First-principles data

Calculations on Ni4Ag (I4/m) with DFT (r2SCAN) yield an E_f of 0.20 eV/atom. With LAK, we obtain for TiNiCo2 (P4/mmm, #123) (remark: doubtful: it includes the strain energy of another functional's geometry) an E_f of -0.17 eV/atom. Calculations on TaNbSe8 (P422) with PET-OMat-S (machine-learned potential) yield an E_f of -0.53 eV/atom. Calculations on Ba4Au2BiP (Pmmm, #47) with hybrid DFT (HSE06) yield an E_f of -0.95 eV/atom. With optB88-vdW, we obtain for CdBi2S4 (C2/m) (remark: doubtful: it includes the strain energy of another functional's geometry) an E_f of -0.62 eV/atom. With MACE-MPA-0 (machine-learned potential), we obtain for CsBe4As3 (P4/mmm, #123) an E_f of -0.22 eV/atom. With r2SCAN+rVV10, we obtain for K2PbTa2O7 (I4/mmm, #139) (remark: doubtful: it includes the strain energy of another functional's geometry) an E_f of -2.70 eV/atom. Calculations on Cs2RuCl5Br (I4mm, #107) with PET-OMat-S (machine-learned potential) yield an E_f of -1.40 eV/atom. With DFT-LDA, we obtain for Ta3MoW2C3 (P3m1, #156) (remark: doubtful: it includes the strain energy of another functional's geometry) an E_f of -0.39 eV/atom. Calculations on CaAg2SnSe4 (I-42m, #121) with hybrid DFT (HSE06) yield an E_f of -0.76 eV/atom. Calculations on CaLiSeF (P4/nmm) with hybrid DFT (HSE06) yield an E_f of -2.58 eV/atom. With TM, we obtain for RuCo2NiRh2Al6 (Pmm2, #25) (remark: doubtful: it includes the strain energy of another functional's geometry) an E_f of -0.78 eV/atom. With DFT (PBEsol), we obtain for Ir3Au (I4/mmm) an E_f of 0.32 eV/atom. With optB88-vdW, we obtain for TlNiGaF6 (P312, #149) an E_f of -2.41 eV/atom. Calculations on ScTiPd (P-62m, #189) with hybrid DFT (HSE06) (remark: doubtful: it includes the strain energy of another functional's geometry) yield an E_f of -0.58 eV/atom. With DFT (PBEsol), we obtain for Ca8Te3SeH8 (C2/m) an E_f of -1.05 eV/atom.